First-principles data

DFT (r2SCAN) gives cubic dinickel boride (Fm$\bar{3}$m, No. 225) an ε″ (interband, 0.5 eV) of 19, an ε″ (interband, 0.75 eV) of 18, an ε″ (interband, 1 eV) of 20, an ε″ (interband, 1.25 eV) of 23, an ε″ (interband, 1.5 eV) of 27 and an ε″ (interband, 2 eV) of 18.